Calculated properties

- c-BN, F dopant on a N site (F_N), net charge: +1, unpaired electrons: 1: r2SCAN meta-GGA distance from F to B (the 3 nearest B) 1.74 Å, distance from F to B (the 4th nearest B) 2.07 Å